## Al3RuHf2 (No. 194)
DFT-r2SCAN results
bulk modulus B_0: 155 GPa

## VSi15C8N32 (No. 1)
DFT-r2SCAN results
heat of formation: -0.75 eV per atom

## NiWP (No. 189), (21-31) surface, spin-unpolarized
DFT-r2SCAN results
γ_surf: 1.89 J m⁻²

## Zr15N16 (No. 2)
DFT-r2SCAN results
r²SCAN adsorption energy of H: -0.28 eV

## In2Ru (No. 225), (111) surface
DFT-r2SCAN results
electron work function: 4.33 eV

## ordered Bi2Se1.5S1.5 (No. 26)
DFT-HSE06 results
calculated band gap: 1.70 eV

## OsY2C2 (No. 62), (010) surface
DFT-r2SCAN results
γ_surf: 1.35 J m⁻²

## Os2Ge3 (P-4c2)
DFT-HSE06 results
calculated E_g (direct): 1.37 eV